Rb2NiSb2 (Cmcm), (100) surface, 14.7 Å film | SevenNet-0 (machine-learned potential) | surface energy 0.1 J/m2